r2SCAN+rVV10 run on Fr2TeS2 (Cmc21) finished: electron density of states mass = 1.4 m_e, effective density of conduction states at 300 K = 4.1e+19 per cm³, distance to the next conduction band = 0.24 eV, hole mass = 3.8 m_e, hole density of states mass = 5.0 m_e, effective density of valence states at 300 K = 2.8e+20 per cm³
r2SCAN+rVV10 run on CsEuTaS4 (P2_1/m) finished: electron density of states mass = 2.3 m_e, effective density of conduction states at 300 K = 8.5e+19 per cm³, distance to the next conduction band of its spin = 0.21 eV, distance to the conduction bottom of the other spin = 0.05 eV, hole density of states mass = 20 m_e, effective density of valence states at 300 K = 2.3e+21 per cm³
r2SCAN+rVV10 run on KTcH2F8 (P-1) finished: electron density of states mass = 20 m_e, effective density of conduction states at 300 K = 2.3e+21 per cm³, distance to the next conduction band of its spin = 3.66 eV, distance to the conduction bottom of the other spin = 0.86 eV, hole density of states mass = 24 m_e, effective density of valence states at 300 K = 2.9e+21 per cm³
r²SCAN run on AcMgTcO6 (P312) finished: electron density of states mass = 1.2 m_e, effective density of conduction states at 300 K = 3.3e+19 per cm³, distance to the next conduction band = 0.38 eV, hole mass = 2.9 m_e, hole density of states mass = 8.0 m_e, effective density of valence states at 300 K = 5.7e+20 per cm³